crystal & symmetry & case & method & electronic density of states near the Fermi level (within about 0.2 eV) [states/eV per atom] \\
\hline
barium titanium niobium oxide (Ba$_2$TiNbO$_6$) & #123 & at 2.5 GPa & r²SCAN & 0.196 \\